Simulation summary

Q: What does DFT-r2SCAN give for Ca8RhAu2 (space group C2/m)?
A: The field gradient Vzz (Rh) is -4.32 ×10²¹ V/m² and the field gradient's asymmetry (Rh) is 0.46.

Task: estimate the r2SCAN+U result for calcium yttrium iron oxide (CaYFe2O6) (space group Pmn2_1).
Answer: field gradient Vzz (Ca) -2.12 ×10²¹ V/m², field gradient's asymmetry (Ca) 0.53, quadrupole coupling size (Ca) 2.09 MHz, highest NQR line (Ca) 0.434 MHz, field gradient Vzz (Y) -5.70 ×10²¹ V/m² and field gradient's asymmetry (Y) 0.21

Q: What does r2SCAN+rVV10 give for BaRhGe (space group P4/nmm)?
A: The field gradient Vzz (Ge) is -0.63 ×10²¹ V/m², the field gradient's asymmetry (Ge) is 0.00, the quadrupole coupling size (Ge) is 3.00 MHz and the highest NQR line (Ge) is 0.501 MHz.

Q: What does DFT-r2SCAN give for AlB2-type LuB2 (space group P6/mmm)?
A: The field gradient Vzz (Lu) is 3.04 ×10²¹ V/m², the field gradient's asymmetry (Lu) is 0.00, the quadrupole coupling size (Lu) is 256 MHz, the highest NQR line (Lu) is 54.9 MHz, the field gradient Vzz (B) is 0.35 ×10²¹ V/m² and the field gradient's asymmetry (B) is 0.00.

Task: estimate the DFT-r2SCAN result for MnRh6Zn (space group P4/mmm).
Answer: field gradient Vzz (Mn) -0.04 ×10²¹ V/m², field gradient Vzz (Zn) 0.28 ×10²¹ V/m², field gradient's asymmetry (Zn) 0.00, quadrupole coupling size (Zn) 0.836 MHz and highest NQR line (Zn) 0.251 MHz

Task: estimate the r2SCAN+U result for SrMn(PO4)2 (space group P-3).
Answer: field gradient Vzz (Sr) 3.75 ×10²¹ V/m², field gradient's asymmetry (Sr) 0.00, quadrupole coupling size (Sr) 27.7 MHz, highest NQR line (Sr) 4.61 MHz, field gradient Vzz (Mn) -1.19 ×10²¹ V/m² and field gradient's asymmetry (Mn) 0.00

Q: What does r2SCAN+rVV10 give for La6SeCl8 (space group R-3)?
A: The field gradient Vzz (La) is -4.70 ×10²¹ V/m², the field gradient's asymmetry (La) is 0.37, the quadrupole coupling size (La) is 23.4 MHz and the highest NQR line (La) is 4.95 MHz.

Task: estimate the DFT-r2SCAN result for Eu(OH)2·H2O (space group P2_1/m).
Answer: field gradient Vzz (Eu) 2.28 ×10²¹ V/m², field gradient's asymmetry (Eu) 0.48, quadrupole coupling size (Eu) 49.8 MHz and highest NQR line (Eu) 14.3 MHz

Q: What does r2SCAN+rVV10 give for CaSrAsI (space group R3m)?
A: The field gradient Vzz (Sr) is 2.43 ×10²¹ V/m², the field gradient's asymmetry (Sr) is 0.00, the quadrupole coupling size (Sr) is 17.9 MHz, the highest NQR line (Sr) is 2.99 MHz, the field gradient Vzz (Ca) is 2.03 ×10²¹ V/m² and the field gradient's asymmetry (Ca) is 0.00.

Q: What does DFT-r2SCAN give for Y2CoCuGe4 (space group Amm2)?
A: The field gradient Vzz (Co) is 1.07 ×10²¹ V/m², the field gradient's asymmetry (Co) is 0.82, the quadrupole coupling size (Co) is 10.8 MHz, the highest NQR line (Co) is 2.15 MHz, the field gradient Vzz (Cu) is -0.33 ×10²¹ V/m² and the field gradient's asymmetry (Cu) is 0.27.

Q: What does DFT-r2SCAN give for YRu2RhB2 (space group Cmmm)?
A: The field gradient Vzz (Rh) is -7.18 ×10²¹ V/m², the field gradient's asymmetry (Rh) is 0.79, the field gradient Vzz (B) is 0.35 ×10²¹ V/m², the field gradient's asymmetry (B) is 0.14, the quadrupole coupling size (B) is 0.340 MHz and the highest NQR line (B) is 0.171 MHz.

Q: What does DFT-r2SCAN give for KTlSeO3 (space group P-3m1)?
A: The field gradient Vzz (Tl) is -2.74 ×10²¹ V/m², the field gradient's asymmetry (Tl) is 0.00, the field gradient Vzz (Se) is -32.7 ×10²¹ V/m², the field gradient's asymmetry (Se) is 0.00, the field gradient Vzz (O) is 13.0 ×10²¹ V/m² and the field gradient's asymmetry (O) is 0.09.

Task: estimate the DFT-r2SCAN result for the Y-Mg-Rh-Ga compound Y3Mg3Rh2Ga (space group P-62m).
Answer: field gradient Vzz (Y) -4.58 ×10²¹ V/m², field gradient's asymmetry (Y) 0.88, field gradient Vzz (Mg) -0.44 ×10²¹ V/m², field gradient's asymmetry (Mg) 0.37, quadrupole coupling size (Mg) 2.10 MHz and highest NQR line (Mg) 0.614 MHz

Q: What does DFT-r2SCAN give for C14 Ni3Ti2Si?
A: The field gradient Vzz (Ti) is -2.46 ×10²¹ V/m², the field gradient's asymmetry (Ti) is 0.00, the quadrupole coupling size (Ti) is 14.7 MHz, the highest NQR line (Ti) is 3.15 MHz, the field gradient Vzz (Ni) is 0.20 ×10²¹ V/m² and the field gradient's asymmetry (Ni) is 0.36.

Q: What does DFT-r2SCAN give for yttrium ruthenium boride (YRu2B2) (space group Fddd)?
A: The field gradient Vzz (B) is -1.22 ×10²¹ V/m², the field gradient's asymmetry (B) is 0.59, the quadrupole coupling size (B) is 1.20 MHz and the highest NQR line (B) is 0.633 MHz.

Task: estimate the r2SCAN+rVV10 result for the Ba-Sr-Cu compound BaSrCu3 (space group P3m1).
Answer: field gradient Vzz (Ba) -11.9 ×10²¹ V/m², field gradient's asymmetry (Ba) 0.00, quadrupole coupling size (Ba) 67.7 MHz, highest NQR line (Ba) 33.9 MHz, field gradient Vzz (Sr) -3.05 ×10²¹ V/m² and field gradient's asymmetry (Sr) 0.00